Relaxed structures from a DFT study of the reaction Ta(CH3)3Cl2* → Ta(CH2)(CH3)2Cl2* + H* on Al-terminated Al3Ta(110) precovered with 7.2 CH3 per nm²

They can include metastable forms and reference structures, such as a clean host or a free molecule. Learned potentials proposed many of the starting structures, and made any amorphous part.

A slab (Al66C10H30Ta18), relaxed in rev-vdW-DF2 with the first 48 atoms held:
124
Lattice="10.8783 0 0 -2.7196 12.8247 0 0 0 30" pbc="T T F"
Al 1.36 2.138 6
Al 4.079 2.138 6
Al 6.799 2.138 6
Al 9.518 2.138 6
Al -1.36 6.412 6
Al 1.36 6.412 6
Al 4.079 6.412 6
Al 6.799 6.412 6
Al -1.36 10.687 6
Al 1.36 10.687 6
Al 4.079 10.687 6
Al 6.799 10.687 6
Al 0 0 7.36
Ta 2.72 0 7.36
Al 5.439 0 7.36
Ta 8.159 0 7.36
Ta 0 4.275 7.36
Al 2.72 4.275 7.36
Ta 5.439 4.275 7.36
Al 8.159 4.275 7.36
Al 0 8.55 7.36
Ta 2.72 8.55 7.36
Al 5.439 8.55 7.36
Ta 8.159 8.55 7.36
Al 1.36 2.138 8.72
Al 4.079 2.138 8.72
Al 6.799 2.138 8.72
Al 9.518 2.138 8.72
Al -1.36 6.412 8.72
Al 1.36 6.412 8.72
Al 4.079 6.412 8.72
Al 6.799 6.412 8.72
Al -1.36 10.687 8.72
Al 1.36 10.687 8.72
Al 4.079 10.687 8.72
Al 6.799 10.687 8.72
Ta 0 0 10.079
Al 2.72 0 10.079
Ta 5.439 0 10.079
Al 8.159 0 10.079
Al 0 4.275 10.079
Ta 2.72 4.275 10.079
Al 5.439 4.275 10.079
Ta 8.159 4.275 10.079
Ta 0 8.55 10.079
Al 2.72 8.55 10.079
Ta 5.439 8.55 10.079
Al 8.159 8.55 10.079
Al 1.35 10.678 11.331
Al 1.379 2.134 11.377
Al 4.076 2.156 11.405
Al 1.341 6.42 11.448
Al 4.1 6.438 11.45
Al 6.806 6.444 11.4
Al 6.805 2.137 11.472
Al 9.545 2.112 11.467
Al 9.502 6.38 11.494
Al -1.366 10.654 11.467
Al 4.06 10.705 11.475
Al 6.795 10.684 11.466
Ta 8.158 0.011 12.71
Ta 0.063 4.22 12.698
Ta 5.457 4.297 12.702
Ta 2.689 8.554 12.71
Ta 0.021 12.791 12.716
Ta 8.128 8.532 12.847
Al 2.755 4.398 12.95
Al 5.377 8.666 12.948
Al 5.456 0.049 13.043
Al 8.198 4.109 12.976
Al -0.032 8.455 13
Al -2.691 12.814 12.966
Al 1.376 10.666 13.89
Al 1.466 2.185 14.026
Al 6.82 6.302 13.994
Al 4.07 2.218 14.066
Al 1.399 6.445 14.246
Al 9.592 2.04 14.309
Al 6.787 2.1 14.325
Al -1.248 6.061 14.293
Al 4.124 6.372 14.278
Al -1.305 10.652 14.269
Al 4.027 10.742 14.306
Al 6.761 10.896 14.263
H 7.911 8.642 15.08
C 7.188 7.799 15.312
H 6.259 8.28 15.638
C 2.857 2.41 15.822
H 1.875 2.046 16.195
H 2.984 3.431 16.213
C 9.222 5.6 16.207
C 1.186 7 16.181
H 7.666 7.308 16.169
C -0.754 10.429 16.201
H 3.55 1.724 16.349
C 9.98 1.788 16.272
C 6.615 2.286 16.326
H 8.256 5.086 16.338
C 4.356 6.312 16.281
H 0.257 7.564 16.346
H 0.255 9.995 16.306
C 3.682 10.658 16.292
C 6.947 11.102 16.258
H -0.032 1.122 16.427
H 2.026 7.665 16.425
H -0.863 4.88 16.463
H 2.671 10.291 16.529
H 7.858 11.656 16.518
H 5.699 2.829 16.607
H 5.318 5.849 16.55
H 6.094 11.707 16.593
H 7.462 2.851 16.744
H 3.559 5.701 16.732
H 4.307 7.31 16.744
H -1.445 9.763 16.744
H -0.74 11.406 16.711
H 6.599 1.298 16.815
H 9.132 1.305 16.778
H 10.189 2.744 16.777
H 4.395 9.969 16.773
H 6.949 10.159 16.824
H 3.804 11.649 16.758
H 1.195 6.146 16.876
H 9.28 6.427 16.93
